Q: What does HSE06 (partly with r²SCAN force constants) + T-matrix give for Li_i in alpha-gallium(III) oxide (charge state +1) (remark: not checked against measurements; the defect's scattering is probably a little low; a charged defect's resonance can depend on the cell's size)?
A: The lowest-lying phonon scattering resonance frequency, phase-shift derived, sharp or broad is 8.3 THz.